Calculated properties

P63/mmc Ho(10-10) on P63mc BeO(10-10)
functional: r2SCAN+rVV10
remark: this method failed a lab check: work of separation
work of separation (WoS): 1.20 J/m²